DFT results

DFT (LDA) predicts that a sheet of Bi2Sb2SeTe5 (Cm) (2 layers) (remark: doubtful) has an electron affinity of 4.66 eV.
PET-MAD-S 1.6 (machine-learned potential) gives Lu replacing La in LaBC (I4mm) (1 out of 8) a substitution energy of 0.20 eV.
WC gives a neutral Cd vacancy (site 1 of 5) in Cd5S3Se2 (Cm) (30-atom cell) a calculated widest gap near the Fermi level of 0.652 eV and a calculated gap between filled and empty levels of 0.000 eV.
rev-vdW-DF2 gives Ge2SeTe (P2_1/m) an electron effective mass of 0.22 m_e.
DFT-PBEsol gives an atomically thin sheet of Ge4STe3 an ionization potential of 4.13 eV.
DFT (LDA) predicts that a (110)-oriented BeCo2Si surface (Fm-3m) (film thickness 7.5 Å) (remark: doubtful: it includes the strain energy of another functional's geometry) has a surface energy of 2.79 J/m2.
rev-vdW-DF2 predicts that an atomically thin sheet of CuSb4AlTe8 (C2/m) (N = 2 layers) has a mean distance to the nearest neighbour of 2.896 Å, a height between the outermost atoms of 24.05 Å and a mean spacing of the layers of 13.38 Å.
PBE+D3(BJ) gives a (11-20)-oriented CuPt-ordered GaAlAs2 surface (R3m) (film thickness 18.0 Å) (remark: doubtful: it includes the strain energy of another functional's geometry) a surface energy of 0.91 J/m2.
r²SCAN+SOC predicts that Ga substituting for Ge in Co3NiGeSi3 (R3) (1 in 4) (remark: doubtful: it includes the strain energy of another functional's geometry) has a substitution energy of -0.72 eV.
DFT-PBEsol predicts that a (100)-oriented D022 vanadium trialuminide surface (film thickness 3.7 Å) has a mean distance to the nearest neighbour of 2.635 Å, a distance between the film's outermost nuclei of 1.919 Å and a shortest distance between two atoms of 2.584 Å.
SevenNet-0 (machine-learned potential) gives a (101) slab of Bi2O2Se (bismuth oxyselenide) (I4/mmm) (film thickness 11.2 Å) a surface energy of 0.37 J/m2.
DFT-PBE gives a (010) slab of HfZrO4 (HZO) (Cmmm) (film thickness 10.4 Å) a mean distance to the nearest neighbour of 2.036 Å, a distance between the film's outermost nuclei of 9.498 Å and a shortest distance between two atoms of 1.978 Å.
DFT-PBE gives Al3GaH12 (R-3m) an electron effective mass of 0.45 m_e.
DFT-PBEsol predicts that the neutral Se vacancy (site 1 of 2) in Ge6S3Se2Te (P3m1) (36-atom host supercell, chemical potentials taken from the elemental phases) has a formation energy of 2.49 eV.
DFT-r2SCAN gives Zn substituting for Al in Zr6AlSn (Pm-3) (1 in 4) a substitution energy of 0.62 eV.
MACE-MPA-0 (machine-learned potential) gives Sn substituting for Ta in TiTaNbC3 (P3m1) (1 in 4) a substitution energy of 5.48 eV.
DFT-r2SCAN gives a (11-20)-oriented In2GaAlSb4 surface (P3m1) (film thickness 11.2 Å) a calculated smallest direct gap of 1.204 eV.
MACE-MPA-0 (machine-learned potential) gives InGaN2 (P4/mmm) an energy of mixing from GaN and InN in the Fm-3m structure of 81.35 meV/atom.
DFT-PBE gives the neutral Ga vacancy (site 1 of 2) in InGa2N3 (P6_3mc) (calculated in a cell of 36 atoms) (remark: doubtful: the moment doesn't fit the electron count, so bands are partly filled on this k-mesh) a net spin moment of the cell of 2.747 μB and a largest spin moment on one atom of 0.475 μB.
rev-vdW-DF2 gives a sheet of beta-GaS (P63/mmc) (1 layer) an electron affinity of 3.98 eV.
DFT-PBEsol gives neutral Li on the Cr site in Li3CrO4 (lithium chromate(V)) (Pmn2_1) (32-atom host supercell, chemical potentials taken from the elemental phases) a formation energy of 5.58 eV.
DFT-r2SCAN gives a (100)-oriented SiGe surface (I-4m2) (7.8 Å layer with hydrogen surface passivation) an ionization potential of 4.72 eV.
DFT-PBE gives a (100)-oriented Mg5Se2Te3 surface (C2/m) (film thickness 4.6 Å) a surface energy of 0.26 J/m2.
DFT-PBEsol gives a (110)-oriented ZrTi3N4 surface (P4/mmm) (film thickness 6.5 Å) a mean distance to the nearest neighbour of 2.060 Å, a distance between the film's outermost nuclei of 4.605 Å and a shortest distance between two atoms of 1.954 Å.